[r²SCAN] W9C4 (tungsten carbide) [R32, no. 155]: plasma frequency = 3.00 eV, rms Fermi velocity = 3.38 ×10⁵ m/s, resistivity times mean free path = 19.7 ×10⁻¹⁶ Ω m², lowest plasma frequency = 2.96 eV, highest plasma frequency = 3.02 eV, resistivity times mean free path along best axis = 19.6 ×10⁻¹⁶ Ω m²
[r²SCAN] Sr-Cu-Ga compound Sr2Cu3Ga [Fmmm, no. 69]: plasma frequency = 3.81 eV, rms Fermi velocity = 4.46 ×10⁵ m/s, resistivity times mean free path = 18.0 ×10⁻¹⁶ Ω m², lowest plasma frequency = 2.10 eV, highest plasma frequency = 4.50 eV, resistivity times mean free path along best axis = 13.2 ×10⁻¹⁶ Ω m²
[r²SCAN] Mn2Cu3Sb4 (manganese copper antimonide) [P6_3/mmc, no. 194]: plasma frequency = 3.96 eV, rms Fermi velocity = 6.52 ×10⁵ m/s, resistivity times mean free path = 21.9 ×10⁻¹⁶ Ω m², lowest plasma frequency = 3.82 eV, highest plasma frequency = 4.24 eV, resistivity times mean free path along best axis = 18.3 ×10⁻¹⁶ Ω m²
[r²SCAN] Sc12Fe6Sb [Im-3]: plasma frequency = 1.71 eV, rms Fermi velocity = 1.55 ×10⁵ m/s, resistivity times mean free path = 29.8 ×10⁻¹⁶ Ω m², spin polarisation of current = 35 %
[r²SCAN+rVV10] AgSn2Se3S [R-3m]: plasma frequency = 3.04 eV, rms Fermi velocity = 4.51 ×10⁵ m/s, resistivity times mean free path = 25.3 ×10⁻¹⁶ Ω m², lowest plasma frequency = 2.96 eV, highest plasma frequency = 3.19 eV, resistivity times mean free path along best axis = 23.0 ×10⁻¹⁶ Ω m²
[r²SCAN] Mg-Pd-Ga compound MgPd2Ga5 [Immm, no. 71]: plasma frequency = 5.75 eV, rms Fermi velocity = 8.36 ×10⁵ m/s, resistivity times mean free path = 13.0 ×10⁻¹⁶ Ω m², lowest plasma frequency = 4.86 eV, highest plasma frequency = 6.33 eV, resistivity times mean free path along best axis = 10.9 ×10⁻¹⁶ Ω m²
[r²SCAN] Rh-Au-In-Bi compound RhAu2In2Bi2 [C2/m, no. 12]: plasma frequency = 4.34 eV, rms Fermi velocity = 6.87 ×10⁵ m/s, resistivity times mean free path = 19.0 ×10⁻¹⁶ Ω m², lowest plasma frequency = 3.63 eV, highest plasma frequency = 5.27 eV, resistivity times mean free path along best axis = 13.7 ×10⁻¹⁶ Ω m²
[r²SCAN] Ca2YMgS4 (calcium yttrium magnesium sulfide) [P2/m, no. 10]: plasma frequency = 3.53 eV, rms Fermi velocity = 6.66 ×10⁵ m/s, resistivity times mean free path = 26.5 ×10⁻¹⁶ Ω m², lowest plasma frequency = 3.16 eV, highest plasma frequency = 3.88 eV, resistivity times mean free path along best axis = 23.5 ×10⁻¹⁶ Ω m²